First-principles data

compound & space group & system & theory & remark & result \\
\hline
cubic Ba2ZrPbO6 & #225 & -0.75% equibiaxial strain in (111) & r2SCAN+rVV10 & doubtful & mh* (harmonic average over directions) 1.278 m_e \\
monoclinic TiSi2O6 & #5 & uniaxial [010] strain of -1.2% & PBEsol & doubtful & mh* (harmonic average over directions) 3.106 m_e \\
tetragonal Sc2O2Se & #139 & - & PBE & - & mh* (harmonic average over directions) 0.490 m_e \\
PbSO3 & P21/m & - & LAK & - & mh* (harmonic average over directions) 2.344 m_e \\
Na2KInF6 & Fm-3m & - & r2SCAN & doubtful & mh* (harmonic average over directions) 2.001 m_e \\
monoclinic In3B4N7 & #8 & at p = 2 GPa & rVV10 & - & mh* (harmonic average over directions) 1.541 m_e \\
La2Cl3Br3 & Pm & +1.8% shear strain between [010] and [001] & PBEsol & doubtful & mh* (harmonic average over directions) 0.874 m_e \\
orthorhombic ordered MnSe0.5Te0.5 & #21 & - & r2SCAN & - & mh* (harmonic average over directions) 1.248 m_e; maximum spin magnetic moment on a single atom 4.237 μB \\